fluorine incorporated in place of oxygen in a low-density amorphous InGaZnO4 network (mass density 5.24 g/cm³), in place of an O atom that had two Ga neighbors at 1.81 and 1.86 Å and one Zn neighbor at 2.00 Å | HSE (remark: a learned potential made the glass; not checked against measurements; one site in one model) | (+/-) thermodynamic transition level below the conduction band edge: -0.57 eV